crystal, space group, theory, formation energy per atom [eV/atom]
O6Sr2TiZr, P4/mmm, r²SCAN+rVV10, -3.55
GeNiPd, P4/nmm, GGA-PBE, -0.45